DFT results

With r2SCAN shifted to the HSE06 gap, we obtain for P2 Si1 Sr1 (C2/c) a refractive index at 589 nm (nearly perpendicular to the ab plane) of 3.09, a refractive index at 589 nm (at 7° from a) of 3.13 and a refractive index at 589 nm (along b) of 3.13.

With r2SCAN shifted to the HSE06 gap, we obtain for Cu3 S3 Ta1 Te1 (R3m) a refractive index at 589 nm (across c) of 2.79 and a refractive index at 589 nm (along c) of 2.91.

Calculations on Al1 H6 Na2 Rb1 (R3) with r2SCAN shifted to the HSE06 gap yield a refractive index at 589 nm (across c) of 1.74 and a refractive index at 589 nm (along c) of 1.72.

Calculations on Al1 Cs3 Sb2 (Ibam) with r2SCAN+rVV10 shifted to the HSE06 gap yield a refractive index at 589 nm (along a) of 3.05, a refractive index at 589 nm (along b) of 2.88 and a refractive index at 589 nm (along c) of 3.28.

Calculations on C4H10Co2Cs2O12P4 (P21/c) with r2SCAN+rVV10 shifted to the HSE06 gap yield a refractive index at 589 nm (along b) of 1.58, a refractive index at 589 nm (at 16° from a) of 1.59 and a refractive index at 589 nm (at 27° from c) of 1.60.

Calculations on F1 La1 Te1 (P6<sub>3</sub>/mmc) with r2SCAN shifted to the HSE06 gap yield a refractive index at 589 nm (across c) of 2.81 and a refractive index at 589 nm (along c) of 3.09.

Calculations on Cl4 Cs2 Hg1 (Pnma) with r2SCAN+rVV10 shifted to the HSE06 gap yield a refractive index at 589 nm (along a) of 1.78, a refractive index at 589 nm (along b) of 1.75 and a refractive index at 589 nm (along c) of 1.73.

With r2SCAN shifted to the HSE06 gap, we obtain for F2 In1 (C2/c) a refractive index at 589 nm (nearly perpendicular to the bc plane) of 1.87, a refractive index at 589 nm (along b) of 1.89 and a refractive index at 589 nm (at 4° from c) of 1.93.